Calculated properties

Sr2CeS4 (Pbam) was studied in HSE06, with r²SCAN's spin-orbit correction, where its calculated band gap in the photodiode equals 2.17 eV.